{"formula": "monoclinic yttrium carbodiimide", "sg": "No. 12", "case": "(100) surface", "xc": "r2SCAN", "surface formation energy [J/m^2]": 0.5}
{"formula": "chalcopyrite BeSnAs2", "sg": "I-42d", "xc": "r²SCAN+rVV10", "density [g cm⁻³]": 5.24, "energy above the lowest-energy combination of other phases [meV atom⁻¹]": -77, "E_coh per atom [eV atom⁻¹]": 3.62}
{"formula": "monoclinic Ca₈Zn₇BeO₁₆", "sg": "No. 8", "xc": "r²SCANh", "density [g cm⁻³]": 4.66, "energy above the lowest-energy combination of other phases [meV atom⁻¹]": 58}
{"formula": "CaYIn", "sg": "P63/mmc", "case": "(11-23) surface", "xc": "r2SCAN", "WF [eV]": 3.1}
{"formula": "tetragonal HfNiRh₂", "sg": "No. 123", "xc": "r2SCAN", "density [g cm⁻³]": 12.86, "energy above the lowest-energy combination of other phases [meV atom⁻¹]": 2, "E_coh per atom [eV atom⁻¹]": 6.18, "N(E_F) [per eV per atom]": 0.75}
{"formula": "cubic Zr₆PtSn", "sg": "No. 200", "case": "(210) surface", "xc": "r2SCAN", "WF [eV]": 3.8}
{"formula": "orthorhombic zinc germanium nitride", "sg": "No. 33", "case": "(010) surface, against: GaN", "xc": "r²SCAN+rVV10", "IE (semilocal DFT) [eV]": 6.32, "χ (semilocal DFT) [eV]": 4.06}
{"formula": "monoclinic NpSe₃", "sg": "No. 11", "xc": "r²SCAN+rVV10", "K_0 [GPa]": 32}
{"formula": "β-nickel oxalate", "case": "(011) surface", "xc": "HSE06, as a correction to r²SCAN+rVV10", "remark": "about 0.3 eV less on a face of like energy", "HSE06-calculated ionization energy (IE) [eV]": 9.02, "EA (HSE06, most stable surface) [eV]": 4.10}
{"formula": "orthorhombic In₂SnO₅", "sg": "No. 62", "case": "interstitial nickel atom", "xc": "a hydrogen-like model (on r²SCAN's band mass)", "remark": "a hydrogen-like estimate", "donor ionization energy [eV]": 0.01}
{"formula": "InMo₆S₈ Chevrel phase", "xc": "r2SCAN", "E_f [eV atom⁻¹]": -0.8}
{"formula": "triclinic KSr₂Si₃O₈(OH)", "sg": "No. 2", "xc": "TASK", "computed E_g^dir − E_g (TASK) [eV]": 0.01}
{"formula": "orthorhombic Y₅HfRh₆", "sg": "No. 71", "case": "(001) surface", "xc": "r2SCAN", "surface formation energy [J/m^2]": 1.2}
{"formula": "Ca4Al6O13", "sg": "I-43m", "observed": "density = 2.5 g/cm³ (sodalite type, single crystal, directly measured density)", "xc": "HSE06", "computed minimum direct band gap [eV]": 5.58, "density [g cm⁻³]": 2.59, "energy above the lowest-energy combination of other phases [meV atom⁻¹]": 19}
{"formula": "Y4HfN5", "sg": "I4", "xc": "r2SCAN", "K_0 [GPa]": 181}
{"formula": "NiAs-type cobalt monoantimonide", "case": "(202̄1) surface", "xc": "r²SCAN+rVV10", "WF [eV]": 4.7}
{"formula": "monoclinic Cu₂HgGeSe₂S₂", "sg": "No. 5", "xc": "HSE06", "computed minimum direct band gap [eV]": 0.82, "computed band gap with SOC [eV]": 0.80, "density [g cm⁻³]": 5.94, "energy above the lowest-energy combination of other phases [meV atom⁻¹]": 10}
{"formula": "rhombohedral NiMnF₆", "sg": "No. 148", "observed": "saturation moment per atom = 0.569 μB (LiSbF6 type, 4.2 K, magnetization vs 1/H)", "xc": "HSE06", "maximum local magnetic moment [Bohr magnetons]": 2.56, "μ_0M_s [T]": 0.60, "energetic preference for ferromagnetism over the lowest-lying alternative ordering [meV per magnetic atom]": 11}
{"formula": "Co3Pt2Ga8", "sg": "Cmmm", "xc": "r2SCAN", "maximum local magnetic moment [Bohr magnetons]": 0.50, "μ_0M_s [T]": 0.00, "spin polarization ratio at the Fermi energy (absolute value) [%]": 16}
{"formula": "hexagonal InTa₇O₁₉", "sg": "No. 188", "case": "(101̄0) surface", "xc": "r2SCAN", "surface formation energy [J/m^2]": 1.2}
{"formula": "orthorhombic ZnGeAsP", "sg": "No. 24", "xc": "G0W0 from r²SCAN (with r²SCAN's spin-orbit coupling added)", "computed E_g^dir (G0W0+SOC) [eV]": 1.63, "smallest vertical gap minus band gap by single-shot GW including spin-orbit effects [eV]": 0.00}
{"formula": "rhombohedral ZrNiZn₄", "sg": "No. 160", "case": "(101̄1) surface", "xc": "RPBE", "O adsorption energy (RPBE) [eV]": -0.55, "CO adsorption energy using the revised PBE functional of Hammer, Hansen and Nørskov [eV]": -1.10, "RPBE adsorption energy of O relative to that of CO [eV]": 0.55}
{"formula": "cubic ScZrRu₂", "sg": "No. 225", "case": "(110) surface", "xc": "the study of adsorption in BEEF-vdW (on RPBE's structures)", "BEEF-vdW uncertainty in the adsorption energy of CO [eV]": 0.20}
{"formula": "monoclinic KHg(OCN)₃", "sg": "No. 14", "xc": "r²SCAN+rVV10", "shear modulus μ [GPa]": 7.2, "elastic modulus [GPa]": 19.3}
{"formula": "orthorhombic KTlSbF₅", "sg": "No. 63", "xc": "r2SCAN", "V/N [Å³/atom]": 18}
{"formula": "cubic Y₃MgO", "sg": "No. 221", "xc": "r2SCAN", "density [g cm⁻³]": 4.51, "energy above the lowest-energy combination of other phases [meV atom⁻¹]": 28, "E_coh per atom [eV atom⁻¹]": 4.69, "N(E_F) [per eV per atom]": 0.45}
{"formula": "trigonal ordered CdTe₀.₈Se₀.₂", "sg": "No. 156", "case": "interstitial aluminum atom", "xc": "r²SCAN+rVV10", "remark": "with one Cd atom pushed out of its site, may include the filling of a band, with the framework broken", "interstitial aluminum binding energy [eV]": -1.71}
{"formula": "hexagonal La₂Ni₂Te", "sg": "No. 187", "xc": "r²SCAN+rVV10", "computed bandgap [eV]": 0.0}
{"formula": "tetragonal Bi₂NiO₆", "sg": "No. 136", "xc": "HSE06", "maximum local magnetic moment [Bohr magnetons]": 1.72, "μ_0M_s [T]": 0.00, "energetic preference for ferromagnetism over the lowest-lying alternative ordering [meV per magnetic atom]": -8}
{"formula": "rhombohedral TaNb₂Be₉", "sg": "No. 166", "case": "(022̄1) surface", "xc": "r2SCAN", "surface formation energy [J/m^2]": 2.9}
{"formula": "orthorhombic Nb₃Ni₃Ga₂", "sg": "No. 63", "case": "(041) surface, no spin", "xc": "r2SCAN", "remark": "perhaps lowered by a distortion", "surface formation energy [J/m^2]": 2.2}
{"formula": "wurtzite CdTe", "sg": "P63mc", "observed": "CdTe (F-43m): formation enthalpy = -24 kcal/mol (300 K)", "xc": "HSE06+D3", "E_f [eV atom⁻¹]": -0.5}